DFT results

Within r2SCAN+rVV10 with HSE06 band edges, the 2D heterostructure PtTeSe/W₀.₅Mo₀.₅S₂ (remark: this method failed a lab check: barrier for holes) is found to have a hole barrier from the bottom layer into the top layer of -0.426 eV.
the Cu (111)/B-type pentoxide-type Ta₂O₅ (110) interface was studied in r2SCAN+rVV10 with HSE06 band edges, where its n-type Schottky barrier equals 1.83 eV.
Within r2SCAN+rVV10, tetragonal AlInP₂ (100) [zincblende (110)] with a rhombohedral BaTiO₃ (11-20) overlayer is found to have an ideal work of separation (W_sep) of 1.66 J/m², a closest atomic contact across the interface of 1.83 angstrom and an interface dipole Δ of -2.49 eV.
Within r2SCAN+rVV10 with HSE06 band edges, Fm-3m Fe3Si(100) on Pmc21 AlInN2(100) [wurtzite (11-20)] (remark: this method failed a lab check: a barrier's change between two metals on one substrate) is found to have an n-type Schottky barrier of 0.752 eV and a p-type Schottky barrier of 1.76 eV.